Calculated properties

In the lab, SnO2 (P42/mnm) shows a band gap of 3.6 eV (bulk) and a band gap of 3.6 eV (n-type).
Q: What does DFT-HSE06 give for rutile SnO2 in P4_2/mnm?
A: The computed Eg (direct) is 2.82 eV and the bandgap calculated with spin–orbit coupling (SOC) is 2.83 eV.

Q: What does r2SCAN+D4 give for a (021)-oriented TiTe5 surface in Cmcm?
A: The H adsorption energy with the functional used in this calculation is 0.31 eV.

Task: estimate the r2SCAN+rVV10 result for a (110)-oriented Nowotny–Juza LiMgAs surface.
Answer: ionisation energy 4.8 eV

Task: estimate the r2SCAN+rVV10 result for spinel CuZr2S4.
Answer: incompressibility 99 GPa

Task: estimate the r2SCAN+rVV10 result for InTe3 in Cmcm.
Answer: E_f -0.2 eV per atom

Q: What does r2SCAN+rVV10 give for a (001)-oriented UCCl surface in C2/m?
A: The surface energy is 0.1 J/m^2.

Task: estimate the DFT-r2SCAN result for Ni2B in I4/mcm.
Answer: surface energy for the energetically favored orientation and termination 2.41 J/m^2 and work function Φ for the most stable facet and termination 5.23 eV

Task: estimate the DFT-r2SCAN result for the (010) surface of Y2Pt3In5 in Cmc21.
Answer: electron work function 4.5 eV

Q: What does DFT-r2SCAN give for the (102) surface of Zr2CdAl in P4/mmm?
A: The electron work function is 4.1 eV.

Q: What does DFT-r2SCAN give for La8Ga2Ti2O19 in P-1?
A: The magnetic moment per atom is 0.0 μ_B/atom.

Task: estimate the rev-vdW-DF2 result for InGaTe in P2_1/m.
Answer: E_f -0.2 eV per atom

Q: What does DFT-r2SCAN give for a (001)-oriented Li8NbO6 surface in P-1 (remark: on (001), next to Li)?
A: The dissociative adsorption barrier of gas-phase CH4 (r2SCAN) is 1.652 eV, the r2SCAN dissociative adsorption energy of CH4 (adjacent fragments) is -0.79 eV and the CH4 dissociation TS energy (r2SCAN) is 1.65 eV.